* SiH2CH2CHCH2* → CH2CHCH2* + SiH2* over the Si-terminated (011) facet of IrSi (b < a < c): r²SCAN+rVV10//rev-vdW-DF2 (remark: not checked against measurements) surface reaction energy ΔE, each adsorbate in its own cell -0.09 eV
* CH3CH2NHCH3* → CH3CHNHCH3* + H* on Rh(111): rev-vdW-DF2 (remark: not checked against measurements) surface reaction energy ΔE, each adsorbate in its own cell -0.22 eV
* CH3CH2CH2CH2* → CH3CH2CH2CH* + H* on Ir(211): r²SCAN+rVV10//rev-vdW-DF2 (remark: not checked against measurements) surface reaction energy ΔE, each adsorbate in its own cell -0.58 eV
* bare copper(111), reaction [C4H9S]* + MoCl5 → Cl* + [C4H9S]MoCl4 at a full inhibitor layer of butanethiol (bound by BuSH → C4H9S* + ½ H2; 6.1 per nm²), 1.48 nm² surface unit cell: r²SCAN+rVV10 (remark: not checked against measurements; the separated products may be too high) reaction energy from the separated reactants to the separated products 0.32 eV
* a-SiO2 slab with 4.1 surface OH per nm², reaction O-H* + HfI4 → O-HfI3* + HI, 1.45 nm² surface unit cell: ωB97M-V//r²SCAN+rVV10 (remark: not checked against measurements; one patch of a glass that a learned potential made; the slab has a lower form) energy change of reaction from isolated reactants to adsorbed products -1.09 eV, reaction energy from the separated reactants to the separated products -0.80 eV, E_des of the gaseous product 0.30 eV
* CH2CH* → CH2C* + H* on Mo(321): optB88-vdW//rev-vdW-DF2 (remark: not checked against measurements) surface reaction energy ΔE, each adsorbate in its own cell -0.54 eV
* CHCHCHCHCH* → CHCHCHCHC* + H* on Co(0001): optB88-vdW//rev-vdW-DF2 (remark: not checked against measurements) surface reaction energy ΔE, each adsorbate in its own cell -0.21 eV
* the reaction SiFI3* → SiI3* + F* on Ni-terminated δ-Ni2Si(100) (axes b < a < c): RPBE//rev-vdW-DF2 (remark: not checked against measurements) surface reaction energy ΔE, each adsorbate in its own cell -0.64 eV